Simulation summary

## PdAg2Te [Cmcm]
DFT-PBEsol results
D(E) averaged from about 0.2 eV below to about 0.2 eV above EF: 0.132 states/eV per atom